Task: estimate the GGA-PBEsol result for the (100) face of Mn2YbGe2 in I4/mmm, no. 139 (5.8 Å slab).
Answer: work function 3.89 eV

Task: estimate the r2SCAN+SOC result for the (100) face of Al2La8Ge in C2/m, no. 12 (8.8 Å slab).
Answer: work function 2.69 eV

Task: estimate the r2SCAN meta-GGA result for the (001) surface of Ca4IrCu in C2/c (10.6 Å film).
Answer: work function 2.73 eV

Q: What does r2SCAN meta-GGA give for the (11-20) face of Sn2Ag3Ni3 in R-3m, no. 166 (4.3 Å slab)?
A: The work function is 4.25 eV.